PtMoO5 (P21); r2SCAN+rVV10; magnetic moment: 0.0 μB/atom